DFT results

crystal & symmetry & method & result \\
\hline
Zr2Ag & I4/mmm & PBE & net magnetic moment 0.00 μB/atom \\
ordered ZrI0.5BrCl1.5 & Amm2 & HSE06 & calculated least direct gap 1.04 eV \\